* a W vacancy near the interface of amorphous HfO2 on monolayer WS2, 3.1 Å into the monolayer WS2 from interface 2, at a site bonded to 6 S: HSE06+D3(BJ) (remark: one site in one model; the carrier is trapped on other atoms nearby; this method missed its lab check) vertical level above valence band of monolayer WS2 (charge -1 to -2) 1.48 eV, relaxation energy after the vertical transition (charge -1 to -2) 0.21 eV, vertical level above valence band of monolayer WS2 (charge -2 to -1) 1.07 eV, relaxation energy after the vertical transition (charge -2 to -1) 0.21 eV, mass-weighted displacement ΔQ between the charge states (-1/-2) 1.9 amu^½ Å